Simulation summary

Within LDA + Landauer transport, the bcc Mo(110)/B20 CoSi(001) interface (lower crystal first, 8:3 ratio of surface cells, max. strain 2.2%, 10° between close-packed directions of adjacent crystals) (remark: the same calculation in r2SCAN missed its lab check on sharp joins of pure metals; an idealized interface; sensitive to the cell, as the crystal has few channels; its magnetic state is unsure) is found to have a specific resistance of one spin channel alone (spin up) of 39.4 fΩ m² and a specific resistance of one spin channel alone (spin down) of 39.4 fΩ m². Within r2SCAN+rVV10//rev-vdW-DF2, the elementary step CCCH2O* + * → CH2CC* + O* on Cu(111) (remark: not checked against measurements) is found to have a reaction energy (each species adsorbed separately) of 0.05 eV. A Hf atom occupying a C lattice site (Hf(C)) in 4H-SiC (4H phase, off-center Hf_C(h) in the +2 charge state, akin to a vacancy-interstitial complex) was studied in r2SCAN, where its distance from Hf to C (the 3rd to 4th nearest C among the neighbors of Hf and of its starting site) equals 2.46 Å, its stretching force constant between Hf and C (the 3rd to 4th nearest C among the neighbors of Hf and of its starting site) equals 2.9 eV/Å², its distance from Hf to Si (the 4th nearest Si among the neighbors of Hf and of its starting site) equals 3.15 Å and its stretching force constant between Hf and Si (the 4th nearest Si among the neighbors of Hf and of its starting site) equals -0.3 eV/Å². Within r2SCAN-D4//ωB97X-D3(BJ), the dissociation of PHBr into PBr and H in the gas phase (remark: not checked against measurements) is found to have a bond dissociation energy at 0 K of 2.99 eV. Within PBEsol + Landauer transport, a twin boundary on the (10-15) plane of WC-type TaN (remark: the same calculation in r2SCAN missed its lab check on pure metals' clean boundaries; sensitive to the cell, as the crystal has few channels) is found to have a specific resistance of 53.9 fΩ m², a mean electron reflection probability of 63.8 % and a Landauer conductance per area of 0.01183 ×10¹⁵ S/m². Within scalar-relativistic r2SCAN, the Mg–Mg pair (neutral atoms, isolated) (head-on impact, CM-frame energies, lowest electronic state obtained) (remark: not checked against measurements) is found to have a distance of closest approach (at 1000 eV) of 0.3459 Å and a distance of closest approach (at 3000 eV) of 0.2116 Å. a Pca2_1 ZrO2 (111) slab in vacuum (5 cation layers) (polar c direction, ε∥ = +3% (biaxial), both faces bare) was studied in r2SCAN+rVV10 (remark: not checked against measurements; the k-mesh can miss a band edge), where its electron affinity (from the bulk band edge, polarization's positive face) equals 2.48 eV and its electron affinity (from the bulk band edge, polarization's negative face) equals 2.86 eV. The etch step (*O)3SiF + HCl(g) → (*O)2SiClF + *OH (HCl breaking the Si-O back bond) on amorphous SiO2 with 1.4 free OH per nm² (at the Si that starts bonded to F at 1.58, O at 1.62, O at 1.64 and O at 1.66 Å, whose 1.66 Å bond breaks, 1.45 nm² cell) was studied in r2SCAN+rVV10 (remark: one patch of a glass that a learned potential made; one site of one small amorphous model; the surface is metastable, as it has a lower form), where its change in the cell's outward dipole (with the products adsorbed, from the surface before the step) equals 0.04 e Å. a rutile-based superlattice of TiO2 and HfO2 layered parallel to the (001) plane (3 and 1 cation planes in turn, stress-free, space group Imma, the ideal rutile cell's axes a ≤ b, single domain at 0 K and fixed strain) was studied in LDA (remark: the same calculation in r2SCAN+rVV10 missed its lab check; undoped rutile TiO2 comes out much too soft), where its mean static permittivity equals 108, its static permittivity normal to the layers equals 195, its static permittivity along a equals 64.6, its static permittivity along b equals 64.6 and its static permittivity along c equals 195. Within ωB97X-D3(BJ), gaseous ZnCl(hfac)⁺ (doublet, cation of: chloro(hexafluoroacetylacetonato)zinc) is found to have a Hirshfeld charge on the Zn atom of 0.65 e, a Hirshfeld charge on the Cl atom of -0.20 e, a Hirshfeld charge on the hexafluoroacetylacetonato ligand of 0.55 e, a Hirshfeld spin population on the Zn atom of 0.01, a Hirshfeld spin population on the Cl atom of 0.00 and a Hirshfeld spin population on the hexafluoroacetylacetonato ligand of 0.99. Within r2SCAN, Sn in an interstitial position (Sn(i)) in Ti5Si3 (space group P6_3/mcm) (remark: not checked against measurements; it pushes an atom of Si off its site) is found to have a solution energy (against bulk Sn) of 1.03 eV. Within transition-state theory on rev-vdW-DF2//r2SCAN+rVV10, the reaction MoO2Cl2 → MoOCl* + O* + Cl* (in which further bonds part too) on clean (0001) surface of ruthenium (surface cell area 1.01 nm², p = 10 Pa) (remark: this method missed its lab check on sticking probabilities; a higher saddle may lie on the way; other bonds change too; the adsorbed molecule has a nearly broken bond; the product can fall back, so it assumes a further step that takes 1 s; the saddle may be that of another motion; with estimated vibrations) is found to have a log10 of the net rate per site in s⁻¹, ignoring competing reactions (150 °C) of 0.8, a log10 of the net rate per site in s⁻¹, ignoring competing reactions (250 °C) of 0.6, a log10 of the net rate per site in s⁻¹, ignoring competing reactions (350 °C) of 0.6 and a log10 of the net rate per site in s⁻¹, ignoring competing reactions (450 °C) of 0.5. Within optB88-vdW//rev-vdW-DF2, an adlayer of atomic N on Mo/N-terminated β-Mo2N(001) (in-plane cell area 1.08 nm²) (remark: not checked against measurements) is found to have a mean formation energy per adsorbate (16.7 per nm², against N2(g)) of -0.35 eV. P in an interstitial position (P(i)) in B-Nb2O5 was studied in r2SCAN (remark: the spin is unsure; a lower state may be missing), where its unpaired electrons (charge +5) equals 0.0 and its unpaired electrons (charge +4) equals 1. Within r2SCAN, an In atom (bonded to 5 O; to 6 O without the defect; 2.10 Å from the defect) at an O vacancy (charge +2; the missing O was bonded to 4 In; nearest metals In at 2.1 Å, In at 2.2 Å, In at 2.9 Å, In at 3.0 Å and In at 3.9 Å) in In2O3 with an amorphous structure (remark: such values missed their lab check, which had only other elements; a learned potential made the glass) is found to have a quadrupole coupling C_Q of ¹¹⁵In of 221 MHz and a field-gradient asymmetry η of 0.55. pseudomorphic Ag on Fe(100) (3 monolayers) was studied in r2SCAN+rVV10, where its work function equals 4.38 eV, its shortest distance from the first layer to substrate Fe equals 2.75 Å, its Bader charge per atom of the first layer equals -0.19 e, its magnitude of the top layer's Hirshfeld spin moment per atom equals 0.02 μB and its top layer's d-band centre relative to the Fermi level equals -4.33 eV. Within r2SCAN+rVV10, an antipolar o-Hf0.5Zr0.5O2 (210) film (Pbca, freestanding, 12 cation layers thick) (orientation given in the axes of a 10.0 × 5.2 × 5.1 Å cell, Hf planes alternating with Zr planes, both faces clean) (remark: not checked against measurements) is found to have a surface stress along the cell's 5.06 Å edge (positive if tensile) of -2.72 N/m, a surface stress perpendicular to the cell's 5.06 Å edge (positive if tensile) of 0.73 N/m and a magnitude of the shear surface stress along the cell's 5.06 Å edge of 0.00 N/m. Within r2SCAN, SnO2 (P42/mnm) with Sb on 2.08% of the Sn sites (5.7×10²⁰ cm⁻³) (periodic array of neutral dopants, at the undoped r2SCAN lattice, no spin-orbit coupling) (remark: the same calculation in HSE06 missed its lab check) is found to have a Fermi level above the valence band edge of 2.600 eV, a rise of the absorption edge of 0.941 eV, an optical effective mass of the electrons of 0.345 m_e and a unscreened plasma energy of 1.51 eV. Within r2SCAN, O at the coincidence interface of Cu(001) with TiN(001) (most stable interstitial site, one solute atom per 0.83 nm², matched at 13:9 surface cells, rotated by 33.7°, TiN strained by 1.5% and 1.5%) (remark: not checked against measurements; an idealized interface, with no sites tried inside the TiN) is found to have a segregation energy from an interstitial site in bulk Cu (negative if bound) of -2.13 eV. an added Ru atom in a-HfSiO4 (charge state q = +1, electron chemical potential at midgap, average over the cells' most stable sites) was studied in HSE06 on r2SCAN geometries (remark: not checked against measurements; a learned potential made the glass), where its solution energy (against a free Ru atom) equals -2.74 eV. Within r2SCAN with semicore states, a Zn atom (bonded to 4 O at 1.89 to 2.31 Å) in underdense amorphous InGaZnO4 of density 5.24 g/cm³ (non-defective cell, melt-quench realization 8) (remark: such values missed their lab check; a learned potential made the glass; the sign means little, as η is near 1) is found to have a quadrupole coupling C_Q of ⁶⁷Zn of 36.9 MHz. Within BEEF-vdW on rev-vdW-DF2 geometries, an ordered monolayer of the phosphonic acid C11H25O3P (R-PO(OH)2 → RPO3H* + ½ H2, R = undecyl) on pristine (110) facet of Mo (molecular coverage 4.09 nm⁻², 2 per periodic cell) (remark: not checked against measurements) is found to have a reaction energy per molecule (from the uncoated surface and the gas, negative if favourable) of -2.91 eV and a work function of the uncoated surface of 4.80 eV. Within optB88-vdW on rev-vdW-DF2 geometries, an ordered monolayer of the phosphonic acid C18H39O3P (R-PO(OH)2 → RPO3H* + H*, R = octadecyl, H* on a surface anion) on (-111) face of bare monoclinic HfO2 (remark: this kind of calculation missed its lab check; at one density or more, a proton has passed between the heads, so the equation gives their average form; at one density or more, protons moved, so the layer isn't quite the equation's product) is found to have a packing density with the lowest energy per molecule (out of 2.29 and 4.58) of 2.29 molecules/nm². the elementary step CCHCHO* + * → CCHCO* + H* on Co(0001) was studied in RPBE//rev-vdW-DF2, where its activation barrier from the adsorbed reactant equals 0.73 eV.